Computed values

hcp Au (space group P63/mmc) by r²SCAN -> theoretical density 18.62 g/cm3, signed distance to the hull of all other phases (positive above) 4 meV per atom, atomization energy per atom 3.42 eV atom⁻¹, DOS(E_F) 0.28 per eV per atom; vs measured: Au (fcc, Fm-3m): density = 19.29 g/cm³ (273 K), cohesive energy = 3.81 eV per atom
SrPb2 (space group P-3m1) by r²SCAN -> theoretical density 7.92 g/cm3, signed distance to the hull of all other phases (positive above) 28 meV per atom, atomization energy per atom 2.99 eV atom⁻¹, DOS(E_F) 0.07 per eV per atom